Calculated properties

Within rev-vdW-DF2, PtSSe (Cm) is found to have a calculated E_gap of 0.16 eV.

Within TASK, Ga3As2Sb (P31m) is found to have a calculated E_gap of 0.53 eV.

Within GGA-PBEsol, Ti2NbMn3 (P4/mmm) is found to have a calculated E_gap of 0.00 eV.

SrPd2Al (Pmmn) was studied in HSE, where its calculated E_gap equals 0.00 eV.

A (100)-oriented surface of AgAl (P4/nmm) (7.1 Å film) was studied in r²SCAN, where its calculated E_gap equals 0.00 eV.

A (10-10)-oriented surface of Hf2Zr3N4 (P-3m1) (11.1 Å film) was studied in HSE, where its calculated E_gap equals 0.00 eV.

ordered GeTe0.25Se0.75 (R-3m) was studied in r²SCAN+rVV10 (remark: doubtful: so small a gap may close between the k-points), where its calculated E_gap equals 0.10 eV.

Within HISS, the (11-20) surface of InSnBr3 (R3c) (15.9 Å film) is found to have a calculated E_gap of 2.79 eV.

A 2D form of H2Cd2O3 (P-3m1) (1 layer) was studied in GW (G0W0 from PBE), where its calculated E_gap equals 2.60 eV.

Within r²SCAN+D3(BJ)+SOC, a (110)-oriented surface of ordered Sn0.25Ge0.75 (I-42d) (8.3 Å film, hydrogen-capped) is found to have a calculated E_gap of 1.07 eV.

A (100)-oriented surface of InGa3Al2P6 (C2) (11.7 Å film) was studied in HSE, where its calculated E_gap equals 1.84 eV.

A (010)-oriented surface of ZrCoSi (Pnma) (5.7 Å film) was studied in SG4, where its calculated E_gap equals 0.00 eV.